{"compound": "K2Tl3", "space_group": "I4/mmm", "method": "GGA-PBEsol", "remark": "doubtful", "density of states within about 0.2 eV of the Fermi level [states/eV per atom]": 0.300}
{"compound": "scandium phosphide", "space_group": "P6̄m2, hexagonal", "system": "+1.5% uniaxial deformation along [112̄0]", "method": "mTASK", "density of states within about 0.2 eV of the Fermi level [states/eV per atom]": 0.054}
{"compound": "Pd-Au-In compound PdAuIn₂", "space_group": "P3̄m1, trigonal", "method": "TM", "density of states within about 0.2 eV of the Fermi level [states/eV per atom]": 0.419, "mean Fermi velocity [10⁵ m/s]": 9.355}
{"compound": "Hf₃S₅Te", "space_group": "P3m1, trigonal", "system": "under +3% shear between [112̄0] and [0001]", "method": "rev-vdW-DF2", "density of states within about 0.2 eV of the Fermi level [states/eV per atom]": 0.210, "energy relative to the unstrained cell [meV/atom]": 0.727, "shear stress [GPa]": 0.333}
{"compound": "Pd-Au-Sn compound Pd₃AuSn₆", "space_group": "R3̄m, rhombohedral", "method": "vdW-DF-C09", "density of states within about 0.2 eV of the Fermi level [states/eV per atom]": 0.332}
{"compound": "Sc4RuCo", "space_group": "I422", "system": "at 8 GPa", "method": "r2SCAN+SOC", "density of states within about 0.2 eV of the Fermi level [states/eV per atom]": 0.890}
{"compound": "CuBa₂O₂Cl₂", "space_group": "I4/mmm, tetragonal", "method": "r²SCAN", "density of states within about 0.2 eV of the Fermi level [states/eV per atom]": 0.124}
{"compound": "Hg₂PoTe", "space_group": "P4/mmm, tetragonal", "system": "+3% uniaxial deformation along [110]", "method": "HSE12", "density of states within about 0.2 eV of the Fermi level [states/eV per atom]": 0.449, "mean Fermi velocity [10⁵ m/s]": 7.864, "uniaxial stress, positive in tension [GPa]": 2.118}
{"compound": "SrAu4As4", "space_group": "I4/m", "method": "SOGGA", "density of states within about 0.2 eV of the Fermi level [states/eV per atom]": 0.258}
{"compound": "Sc₄P₃S", "space_group": "Cmmm, orthorhombic", "system": "under biaxial strain of -0.8% in the (100) plane", "method": "TM", "density of states within about 0.2 eV of the Fermi level [states/eV per atom]": 0.213}
{"compound": "niobium molybdenum carbide (NbMoC₂)", "space_group": "P6̄m2, hexagonal", "method": "r²SCAN", "density of states within about 0.2 eV of the Fermi level [states/eV per atom]": 0.496, "mean Fermi velocity [10⁵ m/s]": 3.650, "shear modulus (Hill average) [GPa]": 164.4, "Young's modulus (Hill average) [GPa]": 420.6, "elastic constant C11 [GPa]": 519.5, "elastic constant C12 [GPa]": 220.4}
{"compound": "Mn-Ga-Al compound Mn₅GaAl₄", "space_group": "P4/mmm, tetragonal", "method": "LDA", "density of states within about 0.2 eV of the Fermi level [states/eV per atom]": 1.164, "spin polarisation near the Fermi level [%]": -65.44, "largest spin moment on one atom [μB]": 2.006}